DFT results

Zr6CuTe2 (P-62m), (10-10) surface, 6.6 Å film by DFT-HSE06 (remark: doubtful: it includes the strain energy of another functional's geometry) -> specific surface energy 1.42 J m⁻²